Calculated properties

compound  symmetry  method  result
orthorhombic CaNi2Zn10  Fmmm  r²SCAN  C44 70.3 GPa; C55 25.3 GPa; C66 43.6 GPa
orthorhombic FeCo7  Cmmm  r²SCAN  average Bader charge of Fe 0.29 e; average Bader charge of Co -0.04 e
hexagonal ZrRuGa  P-62m  r²SCAN  heat of formation -0.71 eV per atom
BaMgBr4  I41/a  HSE  computed smallest direct band-gap energy Eg,dir 5.52 eV; computed Eg^SOC 5.44 eV
monoclinic C5H5N3O  P21/c  HSE  computed smallest direct band-gap energy Eg,dir 4.24 eV; computed Eg^SOC 4.22 eV
hexagonal LaIr3Ga2  P6/mmm  r²SCAN  average volume per atom 17.7 Å^3/atom
monoclinic K2Mo3As4O20  C2/c  r²SCAN  average Bader charge of K 0.91 e; average Bader charge of Mo 2.81 e; average Bader charge of As 2.85 e; average Bader charge of O -1.08 e
monoclinic SrCuN  C2/c  r2SCAN shifted to the HSE06 gap  computed optical absorption onset relative to Eg 0.02 eV; optical absorption edge at 10 μm⁻¹ (direct transitions only) 2.07 eV; linear absorption coefficient (direct transitions, 589 nm) 11 per μm; ideal solar cell efficiency for a 0.5 μm thick absorber with direct absorption only 32.7 %
orthorhombic RbLiAc2O4  Cmcm  r2SCAN shifted to the HSE06 gap  refractive index at 589 nm for light polarized along a 1.89; refractive index for 589 nm light polarised parallel to the b-axis 1.88; refractive index along the c axis at 589 nm 1.88
orthorhombic CaCuSn4  Cmcm  r²SCAN  interband contribution to ε2 at 0.5 eV 74; interband contribution to ε2 at 0.75 eV 50; interband contribution to ε2 at 1 eV 39; interband contribution to ε2 at 1.25 eV 34; interband contribution to ε2 at 1.5 eV 33; interband contribution to ε2 at 2 eV 27
La3PN5  I4/mcm  r²SCAN  net magnetic moment μ 0.11 μ_B/atom
RbCaMn2I8  P-3  r2SCAN+U+rVV10  ωp 0.82 eV; RMS Fermi velocity 1.31 ×10⁵ m/s; figure of merit ρ0λ 105 ×10⁻¹⁶ Ω m²; lowest free-carrier plasma energy 0.65 eV; ωp,max 0.89 eV; ρλ product along the best axis 91.4 ×10⁻¹⁶ Ω m²